amorphous In-Ga-Zn oxide (In:Ga:Zn = 2:1:2), O atom (neighbours Ga at 1.85 Å (which has 5 O), Zn at 1.97 Å (4 O), In at 2.20 Å (6 O), In at 2.58 Å (6 O)), defect-free, quenched sample 6 by r²SCAN ΔSCF (remark: not checked against measurements; a learned potential made the glass) → core-level O 1s binding-energy shift (relative to its element's mean in the defect-free film) -0.43 eV
low-cristobalite SiO2 (101) facet terminated by single silanols at 4.9/nm², O atom (in C5H5FeO3; bonded to 2 O) of the adsorbed product of the step O-Fe(C5H5)* + O3 → O-Fe(C5H5O3)* (earlier: FeCp2 binds at O-H and loses Cp as CpH), 0.61 nm⁻² coverage by HSE06 ΔSCF on r²SCAN+rVV10 geometries (remark: not checked against measurements; the product may have lower forms; less sure, as electrons probably drifted into a level that the hole pulls down) → core-level O 1s binding-energy shift (relative to O bonded to 2 O in gaseous O3) -7.10 eV
amorphous InGaO_x (In/Ga = 1/1), O atom (neighbours Ga at 1.82 Å (which has 5 O), In at 2.19 Å (5 O), In at 2.23 Å (6 O), In at 2.58 Å (7 O); 2.36 Å from the defect) at an O vacancy with one H 2.4 Å away (charge -1; as H on metal; the missing O was bonded to 1 In and 2 Ga; the metals nearest to the vacant site are Ga at 1.3 Å, In at 1.9 Å, Ga at 2.2 Å, Ga at 3.6 Å and In at 3.6 Å) by r²SCAN ΔSCF (remark: not checked against measurements; a learned potential made the glass; metals trap two of the electrons, and in HSE06 such forms are almost never as stable as charge +1; without the cell's charged background, about 0.2 eV higher per unit of positive charge) → core-level O 1s binding-energy shift (relative to its element's mean in the defect-free film) -0.74 eV
HfO2 on InGa3Zn2O8 (both amorphous), O atom (bonded to 1 H at 0.97 Å and 2 Ga at 1.83 to 1.99 Å; bonded to the added H; 3.1 Å into the amorphous InGa3Zn2O8 from the interface) at Sn on Ga's site with added H (charge +2; 2.3 Å into the amorphous InGa3Zn2O8 from the interface) in a stack by HSE06 ΔSCF (remark: atoms' shifts narrowly missed their lab check; one small model of the interface; includes a wider rearrangement of the stack; atoms move off their sites) → core-level O 1s binding-energy shift (relative to the same atom without the defect) 1.57 eV
SiO2/Si0.75Ge0.25(110) stack with the Si0.75Ge0.25 coherently strained to silicon, O atom (bonded to 2 Si at 1.62 to 1.64 Å with an angle of 127°; 2.3 Å from the defect's centre; 2.3 Å into the amorphous SiO2 from the interface) at an O vacancy (charge 0; 0.6 Å into the amorphous SiO2 from the interface) in a stack by r²SCAN ΔSCF on HSE06 geometries (remark: atoms' shifts narrowly missed their lab check; one small model of the interface) → core-level O 1s binding-energy shift (relative to the same atom without the defect) -0.19 eV
amorphous InGaO_x (In/Ga = 2/1), O atom (neighbours Ga at 2.03 Å (which has 5 O), In at 2.08 Å (4 O), In at 2.14 Å (6 O); 2.39 Å from the defect) at an O vacancy (charge +2; the missing O was bonded to 4 In; nearest metals In at 2.2 Å, In at 2.4 Å, In at 2.6 Å, In at 2.7 Å and In at 3.5 Å) by HSE06 ΔSCF on r²SCAN geometries (remark: not checked against measurements; a learned potential made the glass; without the cell's charged background, about 0.2 eV higher per unit of positive charge) → core-level O 1s binding-energy shift (relative to its element's mean in the defect-free film) -0.16 eV
amorphous InGaO_x (In/Ga = 1/5), O atom (of a hydroxyl; neighbours Ga at 1.89 Å (which has 4 O), Ga at 1.91 Å (5 O); H at 0.972 Å; 0.97 Å from the defect) at interstitial H (charge -1; as a hydroxyl; nearest metals Ga at 2.5 Å, Ga at 2.6 Å, Ga at 2.8 Å, Ga at 3.0 Å and Ga at 3.2 Å) by HSE06 ΔSCF on r²SCAN geometries (remark: a learned potential made the glass; metals trap two of the electrons, and in HSE06 such forms are almost never as stable as charge +1; includes a lasting rearrangement of the glass; without the cell's charged background, about 0.2 eV higher per unit of positive charge) → core-level O 1s binding-energy shift (relative to its element's mean in the defect-free film) 1.97 eV
wurtzite BeO [P63mc], lithium–boron complex (LiBe–BBe), charge 0, atom: O with 1 B at 1.45 Å, 2 Be at 1.66 to 1.67 Å and 1 Li at 1.86 Å, 1.4 Å from the defect by r²SCAN ΔSCF (remark: such values missed their lab check) → core-level O 1s binding-energy shift (relative to the perfect crystal) 0.42 eV, initial-state part of the O 1s shift (relative to the perfect crystal) 0.34 eV, final-state (screening) part of the O 1s shift (relative to the perfect crystal) 0.08 eV
Hf0.5Zr0.5O2 on SiO2 (both amorphous), O atom (bonded to 3 Zr at 2.02 to 2.20 Å; 2.1 Å from the defect's centre; 5.1 Å into the amorphous Hf0.5Zr0.5O2 from the interface) at an O vacancy (charge +2; 5.6 Å into the amorphous Hf0.5Zr0.5O2 from the interface) in a stack by r²SCAN ΔSCF on HSE06 geometries (remark: atoms' shifts narrowly missed their lab check; one small model of the interface; includes a wider rearrangement of the stack) → core-level O 1s binding-energy shift (relative to the mean line inside the amorphous Hf0.5Zr0.5O2 without the defect) 0.31 eV
amorphous InGaZnO_x (In/Ga/Zn molar ratio 1/1/2), O atom (neighbours Zn at 1.92 Å (which has 4 O), Zn at 1.96 Å (3 O), Zn at 1.98 Å (3 O), In at 2.20 Å (5 O); 2.82 Å from the defect) at an O vacancy holding two H (charge 0; as two H on metals; the missing O was bonded to 1 Ga and 2 Zn; nearest metals Ga at 1.9 Å, Zn at 1.9 Å, Zn at 2.1 Å, Zn at 3.1 Å and Ga at 3.3 Å) by LAK ΔSCF on r²SCAN geometries (remark: not checked against measurements; a learned potential made the glass) → core-level O 1s binding-energy shift (relative to its element's mean in the defect-free film) 0.14 eV
SiO2 on the polar faces of 4H-SiC (model 4), O atom (bonded to 2 Si at 1.64 to 1.66 Å with an angle of 129°; 4.9 Å from the defect's centre; 1.0 Å into the amorphous SiO2 from the interface at the Si face (0001) of 4H-SiC) at a regular C-C bond with added 2 H (charge 0; 0.6 Å into the 4H-SiC from the interface at the Si face (0001) of 4H-SiC) in a stack by PBEsol ΔSCF on HSE06 geometries (remark: atoms' shifts narrowly missed their lab check; one small model of the interface; the named bond stays whole, and another breaks) → core-level O 1s binding-energy shift (relative to the mean line inside the amorphous SiO2 without the defect) -0.78 eV, initial-state part of the O 1s shift (relative to the mean line inside the amorphous SiO2 without the defect) -0.13 eV, final-state (screening) part of the O 1s shift (relative to the mean line inside the amorphous SiO2 without the defect) -0.65 eV
(0001) face of hexagonal-phase La2O3 after hydroxylation, with OH at an areal density of 10.0 nm⁻², surface O atom (bonded to H and 2 La, and to C of the adsorbate; donating an H bond to O; 0.1 Å above the adsorbate-free surface's top heavy atom) beside intact adsorbed HCOOH, 0.83 nm⁻² coverage by HSE06 ΔSCF on r²SCAN+rVV10 geometries (remark: its lab check passed, but had no case like this; one of several forms of this termination; the surface is metastable, as it has a lower form; the substrate's O line converged slowly; at best metastable, as a reacted form is lower; a bond of the surface opens; a little less sure, as it converged slowly) → core-level O 1s binding-energy shift (relative to the substrate's own line) 4.15 eV